Computed values

With ωB97M-V/C-PCM//B3LYP-D4, we obtain for Sc–O bond cleavage in Sc(OH)F(H$_2$O)-OSc(OH)$_2$(H$_2$O) (a cluster model of Sc$_2$O$_3$) by HF in aqueous solution (3 further explicit waters, etchant at 1 mol/L, a path on which the metal first binds the new group) (remark: this method missed its lab check; includes the metal's uptake of water; the metal may hold too few waters; forms with a further bridge, which can be much lower, were left out) a reactant-complex free energy at 25 °C, referenced to the free reactants of -117.8 kJ mol⁻¹, a ΔG‡(TS1) vs. separated reactants (Sc–F formation, 25 °C) of -98.0 kJ mol⁻¹, a Gibbs energy with respect to the infinitely separated reactants of the intermediate with the bond intact and a new group other than water coordinated to the metal at 25 °C of -169.9 kJ mol⁻¹, a free energy of the second transition state (Sc–O bond breaking) relative to the isolated reactants at 25 °C of -116.5 kJ mol⁻¹ and a free energy of the product complex with respect to the isolated reactants at 25 °C of -137.0 kJ mol⁻¹. With ωB97M-V/SMD//B3LYP-D4, we obtain for the aqueous cleavage of the Si-Si bond of SiF3-SiH2BH3⁻ (a cluster model of boron-doped silicon) by HF (3 further explicit waters, etchant at 1 mol/L) (remark: this method missed its lab check) a reactant-complex free energy at 25 °C, referenced to the free reactants of 28.3 kJ mol⁻¹ and a free energy of the product complex with respect to the isolated reactants at 25 °C of -95.8 kJ mol⁻¹. With ωB97M-V/SMD//B3LYP-D4, we obtain for neutral Hf–O bond hydrolysis in Hf(OH)F$_2$–OHf(OH)$_3$ (HfO$_2$ cluster model) in water (3 further explicit waters, in pure water, hydrolysis) (remark: this method missed its lab check; includes the metal's uptake of water; the metal may hold too few waters; forms with a further bridge, which can be much lower, were left out) a reactant-complex free energy at 25 °C, referenced to the free reactants of -134.4 kJ mol⁻¹, a ΔG(separated reactants → TS) at 25 °C for Hf–O rupture of -71.6 kJ mol⁻¹ and a free energy of the product complex with respect to the isolated reactants at 25 °C of -88.3 kJ mol⁻¹. With ωB97M-V/C-PCM//B3LYP-D4, we obtain for Si-H bond oxidation of SiH$_3$-H by H$_2$O$_2$/NH$_3$ in water (3 further explicit waters, etchant at 1 mol/L, its parts already together, multistep oxidation) (remark: this method missed its lab check) a reactant-complex free energy at 25 °C, referenced to the free reactants of 30.8 kJ mol⁻¹, a ΔG‡(TS1) vs. separated reactants (Si–O formation, 25 °C) of 63.0 kJ mol⁻¹, a free energy of the adduct intermediate relative to the isolated reactants at 25 °C of 57.9 kJ mol⁻¹, a TS2 free energy relative to the sum of the isolated reactants (H-O forms as Si-H and O-O break with H transfer, T = 25 °C) of 114.5 kJ mol⁻¹ and a free energy of the product complex with respect to the isolated reactants at 25 °C of -390.1 kJ mol⁻¹. Calculations on the aqueous cleavage of the Ge-O bond of Ge(GeH3)3-OGeH3 (a cluster model of germanium's native oxide) by F⁻ (3 further explicit waters, etchant at 1 mol/L, associative path) with PBE0-D3(BJ)/SMD//B3LYP-D4 (remark: this method missed its lab check) yield a reactant-complex free energy at 25 °C, referenced to the free reactants of 30.5 kJ mol⁻¹, a free energy of the adduct intermediate relative to the isolated reactants at 25 °C of 48.9 kJ mol⁻¹ and a free energy of the product complex with respect to the isolated reactants at 25 °C of 60.3 kJ mol⁻¹. With PBE0-D3(BJ)/SMD//B3LYP-D4, we obtain for the aqueous oxidation of the Ge-Si bond of Ge(OH)F2-SiH3 (a cluster model of SiGe) by H2O2 (3 further explicit waters, etchant at 1 mol/L, multistep oxidation) (remark: this method missed its lab check) a reactant-complex free energy at 25 °C, referenced to the free reactants of 20.1 kJ mol⁻¹, a Gibbs energy of the first intermediate relative to the separated reactants (with the bond broken and nothing in its place, 25 °C) of -17.6 kJ/mol, a free-energy change at 25 °C from the separated reactants to the second intermediate (in which the bond is broken and the site left vacant) of -27.8 kJ mol⁻¹, a Gibbs energy of the third transition state relative to the separated reactants (Si-O forms, Si-O breaks and 2 H transfers, 25 °C) of 31.2 kJ/mol, a Gibbs energy of the third intermediate relative to the separated reactants, with the bond broken and nothing in its place, 25 °C of -26.3 kJ mol⁻¹ and a Gibbs free energy of the fourth transition state (2 H transfers) relative to the separated reactants at 25 °C of -25.7 kJ mol⁻¹. Calculations on the aqueous cleavage of the Si-H bond of Si(SiH3)(OH)2-H (a cluster model of silicon) by HF with H3O⁺ (3 further explicit waters, etchant at 1 mol/L, its parts already together, associative path) with ωB97M-V/SMD//B3LYP-D4 (remark: this method missed its lab check) yield a reactant-complex free energy at 25 °C, referenced to the free reactants of 23.0 kJ mol⁻¹, a Gibbs free energy of the first transition state (Si-F bond formation and 3 H transfers) relative to the separated reactants at 25 °C of 50.7 kJ mol⁻¹, a free energy of the adduct intermediate relative to the isolated reactants at 25 °C of 6.1 kJ mol⁻¹, a G$_{rel}$ of TS2 (Si-H scission, 2 H transfers, T = 25 °C, isolated reactants as zero) of 67.5 kJ mol⁻¹ and a free energy of the product complex with respect to the isolated reactants at 25 °C of -89.5 kJ mol⁻¹. With PBE0-D3(BJ)/SMD//B3LYP-D4, we obtain for the B(OH)F-OSi(OH)$_3$ + HF + H$_3$O⁺ reaction in water (B-O cleavage, borosilicate glass cluster model) (3 further explicit waters, etchant at 1 mol/L, its parts already together, associative path) (remark: this method missed its lab check) a reactant-complex free energy at 25 °C, referenced to the free reactants of 17.1 kJ mol⁻¹. Calculations on the reaction of HF$_2$⁻ with the SiGe oxide model cluster Ge(OH)$_3$-OSiH$_3$ in water that breaks the Ge–O bond (1 further explicit water, etchant at 1 mol/L, associative path) with LC-ωPBE-D3(BJ)/SMD//B3LYP-D4 (remark: this method missed its lab check; with so few waters the separated reactants lie too high, so the etchant seems too reactive) yield a reactant-complex free energy at 25 °C, referenced to the free reactants of 16.7 kJ mol⁻¹, a ΔG‡(TS1) vs. separated reactants (Ge–F formation, 25 °C) of 26.5 kJ mol⁻¹, a free energy of the adduct intermediate relative to the isolated reactants at 25 °C of 14.1 kJ mol⁻¹, a free energy of the second transition state (Ge–O bond breaking and hydrogen transfer) with respect to the isolated reactants at 25 °C of 31.9 kJ mol⁻¹ and a free energy of the product complex with respect to the isolated reactants at 25 °C of 1.8 kJ mol⁻¹. With ωB97M-V/SMD//B3LYP-D4, we obtain for Ge-Ge bond cleavage in Ge(GeH$_3$)(OH)$_2$-GeH$_3$ (a cluster model of germanium) by HF$_2$⁻ in aqueous solution (no further explicit waters, etchant at 1 mol/L, associative path) (remark: this method missed its lab check; with so few waters the separated reactants lie too high, so the etchant seems too reactive) a reactant-complex free energy at 25 °C, referenced to the free reactants of 4.4 kJ mol⁻¹, a ΔG‡(TS1) vs. separated reactants (Ge–F formation, 25 °C) of 54.2 kJ mol⁻¹, a Gibbs free energy of the first intermediate (adduct) relative to the separated reactants at 25 °C of 25.0 kJ mol⁻¹, a Gibbs free energy change at 25 °C from the separated reactants to the second intermediate, with the bond broken and a new group bonded to the central atom of 89.8 kJ mol⁻¹, a Gibbs free energy of TS3 (2 H transfers) relative to the separated reactants at 25 °C of 101.6 kJ mol⁻¹ and a free energy of the product complex with respect to the isolated reactants at 25 °C of -24.4 kJ mol⁻¹. With ωB97M-V/SMD//B3LYP-D4, we obtain for hydrolysis of the B-O bond in B(OH)$_2$-OSi(OH)$_3$ (a borosilicate glass cluster model) by water in aqueous solution (2 further explicit waters, in pure water, associative path) (remark: this method missed its lab check) a reactant-complex free energy at 25 °C, referenced to the free reactants of 11.5 kJ mol⁻¹, a ΔG‡(TS1) vs. separated reactants (B–O formation, 25 °C) of 41.0 kJ mol⁻¹, a Gibbs free energy of the first intermediate (adduct) relative to the separated reactants at 25 °C of 40.1 kJ mol⁻¹, a free energy at 25 °C of the second activated complex (3 hydrogen transfers) relative to the sum of the individual reactant free energies of 72.2 kJ mol⁻¹, a Gibbs free energy change from the separated reactants to the second intermediate, an adduct, at 25 °C of 59.4 kJ mol⁻¹ and a G$_{rel}$ of the 3rd intermediate (adduct, T = 25 °C, zero at isolated reactants) of 72.2 kJ mol⁻¹. Calculations on Al–O bond cleavage in AlF$_2$(H$_2$O)-OAl(OH)$_2$(H$_2$O) (a cluster model of Al$_2$O$_3$) by H$_3$PO$_4$ in aqueous solution (3 further explicit waters, etchant at 1 mol/L, a path on which the metal first binds the new group) with ωB97M-V/C-PCM//B3LYP-D4 (remark: this method missed its lab check; includes the metal's uptake of water; the metal may hold too few waters; forms with a further bridge, which can be much lower, were left out) yield a reactant-complex free energy at 25 °C, referenced to the free reactants of -43.8 kJ mol⁻¹, a ΔG‡(TS1) vs. separated reactants (Al–O formation, 25 °C) of -31.6 kJ mol⁻¹, a Gibbs energy with respect to the infinitely separated reactants of the intermediate with the bond intact and a new group other than water coordinated to the metal at 25 °C of -70.9 kJ mol⁻¹, a free energy of the second transition state (Al–O bond breaking) relative to the isolated reactants at 25 °C of -33.4 kJ mol⁻¹ and a free energy of the product complex with respect to the isolated reactants at 25 °C of -65.2 kJ mol⁻¹.